Simulation summary

Task: estimate the DFT (PBE) result for BaSr3Zr4O12 in Pm.
Answer: E<sub>mix</sub> (ref. SrZrO<sub>3</sub> and BaZrO<sub>3</sub>, both Pnma) 7.515 meV/atom